Calculated properties

| crystal | symmetry | case | theory | remark | result |
|---|---|---|---|---|---|
| m-HfO2 | - | rhodium interstitial (Rh_i), charge +2, spin 1/2, about Ci symmetry, nucleus: Rh with 4 O at 2.00 to 2.01 Å and 2 Hf at 2.57 Å, part of the defect and with the most spin | DD-PBE0 on HSE06 geometries | transition-metal guests' couplings missed their lab check; the orbital term is left out, and may be large | isotropic ¹⁰³Rh hyperfine coupling a -100 MHz; anisotropic ¹⁰³Rh hyperfine constant b (A∥ = a + 2b) -19.4 MHz |
| outward diffusion of O at the Al-terminated γ-TiAl(110) surface | - | indices of the four-atom cell, the most weakly bound atom of an adsorbed layer of 10.2 O atoms/nm² (7 per cell), with the others left on the surface, from its most stable site 2.15 to 5 Å deep to that up to 2.15 Å deep | BEEF-vdW + harmonic transition-state theory on rescaled rev-vdW-DF2 geometries and vibrations | not checked against measurements | log₁₀(k/s⁻¹) at 200 °C 3.9; log₁₀(k/s⁻¹) at 300 °C 5.5; log₁₀(k/s⁻¹) at 400 °C 6.6 |
| monoclinic ZrO2 | - | carbon–magnesium complex (CO–MgZr), charge +1, spin 1/2, on the O site with 3 Zr at a mean 2.09 Å, about C1 symmetry, nucleus: O with 1 C at 1.36 Å and 2 Zr at 2.11 to 2.43 Å, 1.36 Å from the atom with the most spin | PBEsol on HSE06 geometries | this charge is never the stable one | isotropic part of the ¹⁷O hyperfine tensor -16.3 MHz; anisotropic ¹⁷O hyperfine coupling constant b (A∥ = a + 2b) -17.6 MHz; ¹⁷O quadrupolar coupling constant CQ -6.96 MHz; local spin population from Voronoi analysis 0.108 electrons |
| Mo | Im-3m, cubic | (100) cleavage with Ta replacing Mo atoms at the fracture plane, 2.52 Ta atoms/nm² (1 per 4 primitive surface cells), charge-neutral supercell, cleaved between atomic layers 1.58 Å apart | r2SCAN | not checked against measurements; may be of another magnetic state; r2SCAN probably overstates the clean faces' magnetism | Griffith work of fracture after relaxation (both fracture surfaces together) 6.93 J m⁻² |
| amorphous indium gallium oxide with an atomic In:Ga ratio of 3:1 | - | O atom (bonded to 4 In; 2.83 Å from the defect) at an O vacancy holding one H (charge +1; as H on metal; the missing O was bonded to 4 In; nearest metals In at 1.9 Å, In at 2.3 Å, In at 2.6 Å, In at 2.8 Å and In at 3.3 Å) | r2SCAN | not checked against measurements; a learned potential made the glass; without the cell's charged background, about 0.2 eV higher per unit of positive charge; with the core hole its sign may differ | O 1s BE shift (initial state only) vs. mean O BE of the defect-free film 0.04 eV; initial-state oxygen 1s core-electron binding energy minus that of the same atom without the defect 0.04 eV |
| amorphous gallium zinc oxide with an atomic Ga:Zn ratio of 5:1 | - | Ga atom (bonded to 4 O at 1.81 to 1.90 Å), quenched sample no. 8, free of defects | r2SCAN | such values missed their lab check; a learned potential made the glass | ⁷¹Ga QCC (C_Q) -17.7 MHz; asymmetry parameter of the nuclear quadrupole interaction 0.68 |
| O-covered Ir(111) (0.25 ML, fcc sites, 2×2) | - | Br atom (bonded to Si) of intact adsorbed SiBr4, adsorbed at a surface density of 0.98 × 10¹⁴ per cm² | r2SCAN on r2SCAN+rVV10 geometries | at best metastable, as a reacted form is lower | Bader effective charge of bromine in the ground state -0.63 e; net Bader charge of the core-ionized bromine atom, core-hole charge included 0.00 e; adsorbate's uptake of Bader electrons in response to core ionisation (overstates the charge transfer) 0.72 |
| diamond-cubic Ge | Fd-3m | As on Ge's site next to P on Ge's site, net spin 1 μB at charge +1 and 0 μB at charge 0, in a metastable form at charge 0 | DD-r2SCAN | the pair isn't bound at some charges; such values missed their lab check | vertical photoluminescence energy for electron capture at charge +1 0.20 eV; vertical photoionisation energy for electron release from charge state 0 0.47 eV; vertical PL energy, valence band hole captured by the defect at q = 0 0.23 eV; E_abs for hole photoemission to the valence band from q = +1 (vertical) 0.50 eV |
| SiO2(101) (α-cristobalite, 4.9 single silanols/nm²) | - | band of the rock of CH3 bonded to Si (the lower in wavenumber of 2 such; 3 modes per cell) at the reacting site after the step O-H* + SiMe3(NC4H8) → O-SiMe2(NC4H8)* + CH4, supercell cross-section 1.6 nm² | PBEsol | such values missed their lab check in r2SCAN+rVV10; the product may have lower forms; less sure, as it couples to atoms that were held | intensity-weighted band center in the harmonic approximation 688 cm^-1 |
| the aqueous cleavage of the Si-C bond of Si(CH3)(OH)2-CH3 (a cluster model of a low-k organosilicate) by HF | - | 3 further explicit waters, etchant at 1 mol/L, dissociative path | ωB97M-V/SMD//B3LYP-D4 | this method missed its lab check | gas-phase ΔEel part of the activation Gibbs energy at 25 °C 101.3 kJ/mol; contribution of implicit solvation to the free energy of activation at 25 °C 11.8 kJ/mol; vibrational zero-point term in the activation Gibbs energy at T = 25 °C 1.9 kJ/mol; thermal enthalpy component of the free energy barrier at 25 °C -1.9 kJ/mol; -TΔS term in the Gibbs free energy barrier at 25 °C 53.2 kJ/mol |
| α-Al2O3 | R-3c, rhombohedral | zinc–copper complex (Zn_Al–Cu_i), lowest-energy configuration for each charge state | HSE06 | the supercell may bias an open shell's anisotropy; not checked against measurements | thermodynamic transition level ε(+1/0) relative to the valence band maximum at a hydrostatic volumetric strain of -1.5% 3.225 eV; thermodynamic transition level ε(+1/0) relative to the valence band maximum at a hydrostatic volumetric strain of +1.5% 3.186 eV; (+1/0) charge transition level above the VBM at -2% biaxial strain in the (001) plane 3.426 eV; (+1/0) charge transition level above the VBM at +2% biaxial strain in the (001) plane 2.738 eV; Fermi level above EV at which the stable charge state changes between +1 and 0, for the lowest-energy defect orientation at -1% strain under uniaxial stress along [100] 3.265 eV; Fermi level above EV at which the stable charge state changes between +1 and 0, for the lowest-energy defect orientation at +1% strain under uniaxial stress along [100] 3.154 eV |
| SiC | F-43m | in shear on (110) along [001], other stresses relaxed | RPBE | the same calculation in r2SCAN missed its lab check | ideal shear strength τ_max (first peak of true stress vs. strain) 49.2 GPa |
| NH3-assisted Ge-Si hydrolysis step in aqueous etching of SiGe (modeled by the Ge(OH)3-SiH3 cluster) | - | 3 additional explicit H₂O, etchant at 1 mol L⁻¹, associative reaction path | ωB97M-V/SMD//B3LYP-D4 | this method missed its lab check | ΔG of the product complex vs. separated reactants (25 °C) 12.3 kJ/mol |
| zinc blende GaN with Ca on 8.33% of the cation sites and Sn on 8.33% of the cation sites | - | stress-free, one quasi-random Ga40Ca4Sn4N48 cell | r2SCAN+rVV10 | - | effective number of nearest neighbors of N 3.8; average first-shell bond length of N 1.969 Å |
| zincblende CdTe | - | substitutional gadolinium on the cadmium site (GdCd) | r2SCAN+rVV10 with HSE06 band edges + a hydrogenic model with r2SCAN's band mass | spin-orbit coupling matters here, and is left out; this method missed its lab check; 4f levels left out | charge-state transition level (+/0) referenced to the VBM 1.56 eV; charge-state transition level (+/0) under the CBM 0.01 eV |
| HfZrO4 | Pc, monoclinic | carbon–yttrium complex (CO–YZr), orthorhombic (polar), (001) planes occupied alternately by Hf and Zr, defect charge +2, O site with CN = 4, C1 local symmetry | r2SCAN | - | mean separation of the defect's carbon atom from 2 neighbouring oxygen atoms 1.393 Å; total magnetic moment (spin contribution) 1 μB |
| the reaction SiH3OC(CH3)(CHC(CH3)(O))* → acac* + SiH3* on Pt(111) | - | acac: acetylacetonate | optB88-vdW//rev-vdW-DF2 | not checked against measurements; a lower, chelated state may have been missed | ΔE_rxn (species adsorbed separately) -0.28 eV |
| otherwise clean GaAs(110) under −1.5% in-plane strain | - | reaction H* + H* → H2(g) (recombinative desorption) at two bonded surface atoms (Ga-H and As-H), periodic surface cell, 1.31 nm² | transition-state theory on rev-vdW-DF2//r2SCAN+rVV10 | r2SCAN+rVV10 missed its lab check on barriers; a higher saddle may lie on the way | decadic logarithm of the kinetic constant for passing over the barrier, k in s⁻¹, at 400 °C 4.2; decadic logarithm of the kinetic constant for passing over the barrier, k in s⁻¹, at 550 °C 5.9; decadic logarithm of the kinetic constant for passing over the barrier, k in s⁻¹, at 700 °C 7.0 |
| silicon nitride wet-etch step in which aqueous HF with H3PO4 breaks the Si-N bond of the model cluster Si(NH2)3-NHSiH3 | - | associative route in 1 M pre-associated etchant with 3 extra explicit solvent waters, an alternative to the lowest-lying route located | r2SCAN-D4/SMD//B3LYP-D4 | this method missed its lab check; the vibrations don't confirm a saddle; ωB97M-V's Si-N barriers are far below those from measured etch rates | free energy of activation ΔG_act (25 °C, max. rise from reactants or any prior minimum) 43.1 kJ/mol |
| amorphous Ga2O3 (a-Ga2O3) | - | Ga atom (with a share of the trapped electrons; neighbours O at 1.88, 1.97, 1.97 and 2.19 Å; nearest metal Ga at 2.41 Å; 3.28 Å from the defect) at interstitial H (charge -1; as a hydroxyl; nearest metals Ga at 2.4 Å, Ga at 2.5 Å, Ga at 2.7 Å, Ga at 3.3 Å and Ga at 3.3 Å) | HSE06 on r2SCAN geometries | such values missed their lab check; a learned potential made the glass; metals trap two of the electrons; includes a lasting rearrangement of the glass | ⁷¹Ga QCC (C_Q) -28.6 MHz; asymmetry parameter of the nuclear quadrupole interaction 0.37 |
| amorphous In-Zn oxide (In:Zn = 1:2) | - | O atom (bonded to 2 In and 2 Zn; to 1 In and 3 Zn without the defect; 2.56 Å from the defect) at interstitial H (charge +1; as a hydroxyl; nearest metals Zn at 2.3 Å, Zn at 2.4 Å, Zn at 2.5 Å, In at 2.6 Å and Zn at 2.7 Å) | HSE06 on r2SCAN geometries | such values missed their lab check; a learned potential made the glass; includes a lasting rearrangement of the glass; the sign means little, as η is near 1 | nuclear quadrupole coupling constant C_Q of ¹⁷O 1.06 MHz |
| gaseous Zr(NEt2) | - | name: (diethylamido)zirconium | G0W0@ωB97X-D3(BJ)//ωB97X-D3(BJ) | not checked against measurements; a ground state's spin is unsure | IE of occupied level 7, numbered from the top with degenerate levels merged 12.9 eV; IE of occupied level 8, numbered from the top with degenerate levels merged 13.3 eV; IE of occupied level 9, numbered from the top with degenerate levels merged 13.7 eV; IE of occupied level 10, numbered from the top with degenerate levels merged 14.6 eV; IE of occupied level 11, numbered from the top with degenerate levels merged 16.4 eV; IE of occupied level 12, numbered from the top with degenerate levels merged 18.9 eV |
| amorphous indium zinc oxide with an atomic In:Zn ratio of 2:1 | - | O atom (bonded to 1 In and 3 Zn at 1.95 to 2.18 Å), quenched sample no. 4, free of defects | r2SCAN | such values missed their lab check; a learned potential made the glass | nuclear quadrupole coupling constant C_Q of ¹⁷O 2.96 MHz; asymmetry parameter of the nuclear quadrupole interaction 0.84 |
| the reaction AlH3(N(CH3)3)* → AlH3* + N(CH3)3* on Al/Ni-terminated NiAl(110) precovered with 3.2 PF3 per nm² | - | 0.94 nm² cell | optB88-vdW//rev-vdW-DF2 | the same calculation in rev-vdW-DF2 missed its lab check on clean surfaces' barriers; no saddle was found on the path; the clean surface's value is doubtful | ΔE_max of the proposed path (covered − clean surface, gas-phase reference) -0.01 eV |